DFT results

GaLaF6 [R-3, #148] was studied in AM05 (remark: doubtful), where its directional harmonic mean hole mass ⟨1/mh*⟩⁻¹ equals 5.927 m_0.

TaLuO4 [I41/a, #88] was studied in r2SCAN+D3(BJ), where its directional harmonic mean hole mass ⟨1/mh*⟩⁻¹ equals 2.032 m_0.

Within r2SCAN, MgSr2B2S6 [C2/m, #12] is found to have a directional harmonic mean hole mass ⟨1/mh*⟩⁻¹ of 0.683 m_0 and an ω_max(Γ) of the simulation cell of 863.7 cm⁻¹.

Within r2SCAN, Zn2CdMgSe4 [P3m1, #156] is found to have a directional harmonic mean hole mass ⟨1/mh*⟩⁻¹ of 0.423 m_0.